Simulation summary

compound & space group & theory & result \\
\hline
HgInGa4Se8 & P-42m & TASK & density of states within about 0.4 eV of the Fermi level 0.314 states/eV per atom \\
Ag$_2$LiSbTe$_4$ & I$\bar{4}$2m & rMS-RPBEl & volume 34 Å³/atom \\